We ran r2SCAN+rVV10 on a single Zr adatom on W(110) (remark: this method missed its lab check on metal adatoms) and found that its adsorption energy from the free atom (negative if bound) is -6.361 eV.
We ran r2SCAN+rVV10 on a Si adatom on Rh(111) (remark: not checked against measurements; the slab's magnetism may be an artefact) and found that its adsorption energy from the free atom (negative if bound) is -6.084 eV.
When a single Nb adatom on bare CoSi2(111), ending in a Si-Co-Si trilayer is calculated with rev-vdW-DF2 (remark: the same calculation in r2SCAN+rVV10 missed its lab check on metal adatoms), the adsorption energy from the free atom (negative if bound) is -7.623 eV.
We ran HSE06+D3(BJ)//r2SCAN+rVV10 on a single Hf adatom on one-layer WSe2 (remark: the same calculation in r2SCAN+rVV10 missed its lab check on metal adatoms; the adatom is metastable, as it's lower once it enters or rearranges the surface) and found that its adsorption energy from the free atom (negative if bound) is -1.778 eV.